Simulation summary

| crystal | symmetry | case | functional | remark | surface energy [J/m²] | expt. |
|---|---|---|---|---|---|---|
| Fe | Fm-3m | (111) surface, 3.9 Å film | GGA-PBEsol | doubtful | 2.93 | Fe (Im-3m): mean surface energy 2.1 J/m² (generally measured just below the melting point) |
| In5As3Sb2 | I-4m2 | (100) surface, 8.9 Å film | GGA-PBEsol | - | 0.48 | - |
| PdNiIn₃(11-20) surface | P3m1 | film thickness 8.9 Å | GGA-PBEsol | - | 1.05 | - |
| Au₄Cu(10-11) surface | R-3m | film thickness 7.6 Å | r²SCAN | doubtful: it includes the strain energy of another functional's geometry | 1.11 | Cu0.2Au0.8 (alloy): mean surface energy 1.14 J/m² (1123 K) |
| CaPd₂As₂(100) surface | I4/mmm | film thickness 6.4 Å | GGA-PBEsol | - | 0.94 | - |
| theta-Al₂O₃(100) surface | - | film thickness 17.2 Å | rigid-ion Morse (force field) | - | 1.73 | Al2O3 (phase not stated): mean surface energy 0.905 J/m² (face) |
| Cd₂ZnS₂Se(010) surface | Imm2 | film thickness 18.2 Å | PBEsol+D3(BJ) | doubtful: it includes the strain energy of another functional's geometry | 0.75 | - |
| MoNi(110) surface | P4/nmm | film thickness 11.1 Å | EAM (force field) | - | 1.93 | - |
| Hf₂TaC₃(10-10) surface | P-3m1 | film thickness 11.1 Å | r²SCAN | doubtful: it includes the strain energy of another functional's geometry | 3.85 | - |
| TiPtSi | Pnma | (010) surface, 3.8 Å film | r²SCAN | - | 2.24 | - |
| CaCd2P2 | P-3m1 | (11-20) surface, 4.3 Å film | GGA-PBEsol | - | 0.78 | - |
| fcc Pd(111) surface | - | film thickness 13.7 Å | r²SCAN | doubtful: it includes the strain energy of another functional's geometry | 1.50 | Pd (fcc, Fm-3m): mean surface energy 2.1 J/m² |
| Hf₂N₂O(001) surface | C2/c | film thickness 4.8 Å | LDA | doubtful: it includes the strain energy of another functional's geometry | 2.38 | - |
| Al₃Zn(111) surface | Pm-3m | film thickness 13.9 Å | PET-MAD-S 1.6 (machine-learned potential) | - | 0.90 | - |
| PtPdSi2 | Pmn21 | (100) surface, 5.3 Å film | GGA-PBEsol | - | 1.65 | - |
| Cu₂O(111) surface | Pn-3m | film thickness 9.8 Å | PBEsol+D3(BJ) | doubtful: it includes the strain energy of another functional's geometry | 1.35 | - |
| RuNi(10-10) surface | R-3m | film thickness 6.0 Å | GGA-PBEsol | - | 2.92 | - |
| Co₂NiSi₆(10-10) surface | P-3m1 | film thickness 6.6 Å | r²SCAN | doubtful: it includes the strain energy of another functional's geometry | 2.07 | - |
| WMoGe2Si2 | P4mm | (110) surface, 9.3 Å film | GGA-PBE | - | 1.92 | - |
| Cs4NF | C2/m | (010) surface, 4.5 Å film | WC | doubtful: it includes the strain energy of another functional's geometry | 0.16 | - |
| LiBiO₃(11-20) surface | R-3c | film thickness 5.4 Å | MACE-MPA-0 (machine-learned potential) | - | 0.79 | - |
| Ga₂AlP₃(11-20) surface | P3m1 | film thickness 3.9 Å | GGA-PBEsol | - | 0.74 | - |
| Sc₃InAlN₅(010) surface | Imm2 | film thickness 9.0 Å | GGA-PBEsol | - | 1.11 | - |
| chalcopyrite ZnSnAs2 | I-42d | (110) surface, 6.2 Å film | SCAN | doubtful: it includes the strain energy of another functional's geometry | 0.70 | - |